{"formula": "PtTa", "sg": "#63", "xc": "PBEsol", "ΔE relative to P4/mmm [meV atom⁻¹]": 100.4, "ν_VRH": 0.390, "isotropic aggregate VP [km/s]": 4.210, "speed of sound (shear waves, polycrystal) [km/s]": 1.786, "Debye temperature from elastic constants [K]": 237.1}